Simulation summary

orthorhombic Sr3Ag4Zn4 in Immm by r2SCAN => small-sphere absorption in water over the 400–700 nm range 27 μm²/μm³, small-sphere absorption in water over the 700–1350 nm range 3.9 μm²/μm³
Ba2Au5In3 in P-4m2 by r2SCAN => small-sphere absorption in water over the 400–700 nm range 25 μm²/μm³, small-sphere absorption in water over the 700–1350 nm range 5.0 μm²/μm³
orthorhombic VCoNi in Cmcm by r2SCAN => small-sphere absorption in water over the 400–700 nm range 7.9 μm²/μm³, small-sphere absorption in water over the 700–1350 nm range 2.7 μm²/μm³
orthorhombic Sr3Au3Sn2 in Cmcm by r2SCAN => small-sphere absorption in water over the 400–700 nm range 23 μm²/μm³, small-sphere absorption in water over the 700–1350 nm range 7.5 μm²/μm³
BaMgGa3 in Cmcm by r2SCAN => small-sphere absorption in water over the 400–700 nm range 15 μm²/μm³, small-sphere absorption in water over the 700–1350 nm range 6.5 μm²/μm³
tetragonal LiEu2H4 in I4/mmm by r2SCAN => small-sphere absorption in water over the 400–700 nm range 22 μm²/μm³, small-sphere absorption in water over the 700–1350 nm range 7.8 μm²/μm³
tetragonal W2CoPt in I4/mmm by r2SCAN => small-sphere absorption in water over the 400–700 nm range 10 μm²/μm³, small-sphere absorption in water over the 700–1350 nm range 3.4 μm²/μm³
tetragonal Hf4In5Al in P4/m by r2SCAN => small-sphere absorption in water over the 400–700 nm range 11 μm²/μm³, small-sphere absorption in water over the 700–1350 nm range 5.2 μm²/μm³
rhombohedral Ta5Ga2C3 in R-3m by r2SCAN => small-sphere absorption in water over the 400–700 nm range 11 μm²/μm³, small-sphere absorption in water over the 700–1350 nm range 4.0 μm²/μm³
tetragonal Sc2Ni6P5 in I4/mmm by r2SCAN => small-sphere absorption in water over the 400–700 nm range 17 μm²/μm³, small-sphere absorption in water over the 700–1350 nm range 7.0 μm²/μm³
Ca2LaZn2In2 in R-3m by r2SCAN => small-sphere absorption in water over the 400–700 nm range 21 μm²/μm³, small-sphere absorption in water over the 700–1350 nm range 5.0 μm²/μm³
monoclinic Hf6RuIr5 in P2/m by r2SCAN => small-sphere absorption in water over the 400–700 nm range 14 μm²/μm³, small-sphere absorption in water over the 700–1350 nm range 4.9 μm²/μm³
cubic Cu3TiSe4 in P-43m by r2SCAN => small-sphere absorption in water over the 400–700 nm range 7.1 μm²/μm³, small-sphere absorption in water over the 700–1350 nm range 6.3 μm²/μm³
orthorhombic Sc2ZrNi3 in Cmmm by r2SCAN => small-sphere absorption in water over the 400–700 nm range 17 μm²/μm³, small-sphere absorption in water over the 700–1350 nm range 9.3 μm²/μm³
tetragonal Pd7AgAs2 in I4/mmm by r2SCAN => small-sphere absorption in water over the 400–700 nm range 19 μm²/μm³, small-sphere absorption in water over the 700–1350 nm range 5.8 μm²/μm³
epsilon-Cu15Si4 by r2SCAN => small-sphere absorption in water over the 400–700 nm range 18 μm²/μm³, small-sphere absorption in water over the 700–1350 nm range 4.7 μm²/μm³